Task: estimate the r2SCAN result for Mn5Fe2Ni3 in P4/mmm, #123 (remark: doubtful: it relaxed to a cell whose proportions differ from the given one's by over 8%).
Answer: heat of formation -0.13 eV atom⁻¹

Task: estimate the LDA result for ordered Ge0.25Si0.75 in Pmmn, #59.
Answer: heat of formation 0.01 eV atom⁻¹

Task: estimate the HSE06 result for Cs2RbKCd4P4 in C2/m, #12.
Answer: heat of formation -0.37 eV atom⁻¹

Task: estimate the HSE06 result for VCr5Pd2 in P-4m2, #115.
Answer: heat of formation 0.90 eV atom⁻¹

Q: What does LDA give for Sc2CF2 in P-3m1, #164 (remark: doubtful: it includes the strain energy of another functional's geometry)?
A: The heat of formation is -2.66 eV atom⁻¹.

Q: What does r2SCAN give for Au3Sb2 in Pbam?
A: The heat of formation is 0.01 eV atom⁻¹.

Task: estimate the HSE06 result for Y5AuCu4 in P4/mmm (remark: doubtful: it includes the strain energy of another functional's geometry).
Answer: heat of formation -0.38 eV atom⁻¹

Q: What does PBEsol give for alpha-Zn3V2O8?
A: The heat of formation is -1.97 eV atom⁻¹.

Q: What does rVV10 give for HfTa2Te6 in C2/m, #12?
A: The heat of formation is -0.40 eV atom⁻¹.

Task: estimate the SCAN+rVV10 result for AgSn2Sb in R-3m (remark: doubtful: it includes the strain energy of another functional's geometry).
Answer: heat of formation 0.10 eV atom⁻¹

Q: What does rVV10 give for AgGaP2S6 in C2, #5?
A: The heat of formation is -0.40 eV atom⁻¹.

Q: What does optB88-vdW give for Ta4NbGe3 in I4/mcm, #140 (remark: doubtful: it includes the strain energy of another functional's geometry)?
A: The heat of formation is -0.25 eV atom⁻¹.

Task: estimate the r2SCAN result for FeGaAl in I4mm.
Answer: heat of formation -0.09 eV atom⁻¹

Q: What does PBEsol give for HfPt2Cu in Pmmn, #59?
A: The heat of formation is -0.88 eV atom⁻¹.

Task: estimate the r2SCAN result for Zr5NbPt2 in P-4m2, #115.
Answer: heat of formation -0.59 eV atom⁻¹

Task: estimate the LDA result for wolframite-type MgMoO4 in P2/c (remark: doubtful: it includes the strain energy of another functional's geometry).
Answer: heat of formation -2.64 eV atom⁻¹
Experimentally, MgMoO4 (C2/m) has a formation enthalpy of -1400.1 kJ/mol (298 K).

Task: estimate the r²SCAN+D3(BJ) result for a 2D sheet of Sb6S3Se2Te4 in Cm, #8 (1 layer).
Answer: heat of formation -0.16 eV atom⁻¹

Task: estimate the PBEsol result for CaCdV2O7 in C2, #5.
Answer: heat of formation -2.41 eV atom⁻¹

Q: What does MACE-MPA-0 (machine-learned potential) give for Ir3Ni in I4/mmm, #139?
A: The heat of formation is 0.02 eV atom⁻¹.

Q: What does rev-vdW-DF2 give for Ga5AlAs4Sb2 in Pmm2, #25 (remark: doubtful: it includes the strain energy of another functional's geometry)?
A: The heat of formation is -0.23 eV atom⁻¹.

Q: What does r²SCAN+rVV10 give for Ni3Ag3Au2In16 in I222 (remark: doubtful: it includes the strain energy of another functional's geometry)?
A: The heat of formation is -0.09 eV atom⁻¹.

Q: What does PBEsol give for Ti3CoIr2Rh3Al3 in Imm2, #44?
A: The heat of formation is -0.92 eV atom⁻¹.

Task: estimate the LDA result for ordered W0.5Mo0.5Te2 in Cmm2, #35 (remark: doubtful: it includes the strain energy of another functional's geometry).
Answer: heat of formation -0.18 eV atom⁻¹

Q: What does LDA give for B5N4P in I-4m2, #119 (remark: doubtful: it includes the strain energy of another functional's geometry)?
A: The heat of formation is -1.04 eV atom⁻¹.